Simulation summary

According to GGA-PBEsol, Li4NBr (R-3m) has a computed minimum direct energy gap of 1.873 eV.

According to GGA-PBEsol, MgSe2Zn (R-3m, No. 166) ((10-10)-plane biaxial strain: -3.6%, cell clamped out of plane) has a strain energy per atom of 31.81 meV/atom and an average of the two in-plane principal stresses (tension taken as positive) of -7.597 GPa.

According to GGA-PBEsol, K2TeBr4I2 (C2/m) has a lowest zone-centre optic mode frequency (negative when imaginary) of 24.61 cm^-1, a mean clamped-ion dielectric constant of 4.742 and a mean long-wavelength refractive index of 2.178.

At the HSE level, AuCsMgTe2 (Cmme, No. 67) ((010) in-plane biaxial strain of +3%) shows a computed minimum direct energy gap of 3.234 eV, a strain energy per atom of 4.991 meV/atom and an average of the two in-plane principal stresses (tension taken as positive) of 0.689 GPa.